Compound, Case, Method, Remark, Result
amorphous InGaZnO4 of low density (5.24 g/cm³), "O atom (bonded to 2 In and 1 Ga; 2.94 Å from the defect) at interstitial H (charge -1; as a hydroxyl; nearest metals Zn at 2.7 Å, In at 2.7 Å, Ga at 3.0 Å, Ga at 3.1 Å and In at 3.2 Å)", HSE06 on r²SCAN geometries, "such values missed their lab check; a learned potential made the glass; metals trap two of the electrons, and in HSE06 such forms are almost never as stable as charge +1; includes a lasting rearrangement of the glass", C_Q(¹⁷O) 5.46 MHz
the transition state for diffusion of C into the Ru(0001) surface, "1.7 C atoms/nm², between its most stable site up to 2.15 Å deep and that 2.15 to 4.3 Å deep", rev-vdW-DF2, -, "lower frequency of the two C modes orthogonal to the reaction coordinate in a rigid host 886 1/cm; C vib. freq. (fixed host, higher of 2 modes ⊥ to path) 887 1/cm"
"methylated amorphous SiO2 (a model of SiOCH), with 2.8 Si-CH3 and 1.4 OH per nm²", "butylamine adsorbed, 1.45 nm² cell", transition-state theory on optB88-vdW//r²SCAN+rVV10, not checked against measurements; one patch of a glass that a learned potential made; the slab may have a lower form, Arrhenius activation energy for molecular desorption (250 °C) 1.14 eV; common logarithm of k_des in s⁻¹ for the molecularly adsorbed species leaving intact at 150 °C 4.3; common logarithm of k_des in s⁻¹ for the molecularly adsorbed species leaving intact at 250 °C 6.9; common logarithm of k_des in s⁻¹ for the molecularly adsorbed species leaving intact at 350 °C 8.7; common logarithm of k_des in s⁻¹ for the molecularly adsorbed species leaving intact at 450 °C 9.9
"OH on Si(100)-(2×1) where every dimer carries one NH2 on one atom and one H on the other, the NH2 always on the same side of the row", "coverage 0.85 per nm², intact", HSE06-D3//r²SCAN+rVV10, not checked against measurements; a bond of the surface opens, binding energy to the surface (negative if bound) -2.86 eV
"HfO2(-111) (monoclinic, fluorinated, F coverage 18.3 nm⁻²)", "O atom (bonded to Mo) of intact adsorbed MoO2Cl2, coverage 0.76 per nm²", HSE06 ΔSCF on r²SCAN+rVV10 geometries, "not checked against measurements; the surface is metastable, as it has a lower form; a bond of the surface opens", O 1s core-level shift with respect to Mo-bound O in gaseous MoO2Cl2 0.25 eV
amorphous Si3N4 with surface densities of 4.3 NH2 and 4.3 NH per nm², "bis(ethylcyclopentadienyl)ruthenium adsorbed on a full inhibitor layer of trichloro(propyl)silane (bound by Si(nPr)Cl3 + H* → SiC3H7Cl2* + HCl; 2.6 per nm²), less one molecule per cell,, 1.16 nm² cell", HSE06-D3(BJ)//r²SCAN+rVV10, not checked against measurements; one patch of a glass that a learned potential made; the slab has a lower form, molecular adsorption energy (negative if bound) -0.80 eV